## Co (space group Fm-3m), (7 -1 1) face, unreconstructed, vicinal to (100)
PBEsol results
remark: not checked against measurements
vacuum work function: 4.7 eV

## Cu (space group Fm-3m), (111) cleavage through a layer of substitutional Al on Cu sites, 2.01 Al per nm² or 1 per 9 primitive cells of the plane, neutral cell, cut between atomic planes 2.06 Å apart, with Al on the relaxed surface after cleaving
r²SCAN results
vacuum work function (of the face with Al): 4.9 eV